Computed values

When the reaction TiF⁻(g) → Ti(g) + F⁻(g) is calculated with ωB97M-V//ωB97X-D3(BJ) (remark: not checked against measurements; a ground state's spin is unsure), the 0 K dissociation energy is 3.37 eV. When the gas-phase dissociation SnF(NH2)⁺ → Sn(NH2)⁺ + F is calculated with ωB97M-V//ωB97X-D3(BJ) (remark: not checked against measurements), the 0 K dissociation energy is 2.75 eV. We ran ωB97M-V//ωB97X-D3(BJ) on the fragmentation pathway [SiHCl]⁺ → SiH + [Cl]⁺ (gas phase) (remark: not checked against measurements) and found that its 0 K dissociation energy is 8.36 eV. When MoCl2(CO)⁺ → MoCl2⁺ + CO (gas phase) is calculated with ωB97M-V//ωB97X-D3(BJ) (remark: not checked against measurements), the 0 K dissociation energy is 1.50 eV.